{"compound": "bcc K(111) surface", "system": "film thickness 7.6 Å", "method": "PBE", "mean distance to the nearest neighbour [Å]": 4.441, "distance between the film's outermost nuclei [Å]": 5.930, "shortest distance between two atoms [Å]": 4.421}